Computed values

crystal	space group	theory	remark	result
K₂O₆BrCl	R3m, no. 160	DFT (PBEsol)	-	elastic constant C44 12.42 GPa; frequency of the highest optical mode at Γ in the computed cell 922.4 1/cm; enthalpy of mixing ΔH_mix from the R3m end members KO₃Br and KO₃Cl 7.786 meV atom⁻¹; Hill-averaged Poisson ratio 0.230; isotropic aggregate VP 3.307 km s⁻¹; transverse wave speed cT in a polycrystalline solid 1.959 km s⁻¹
BiSbSeTe₂	Pm, no. 6	PBE+D3(BJ)	doubtful: the gap is so narrow that the bands may be inverted	average electron effective mass 0.14 m_e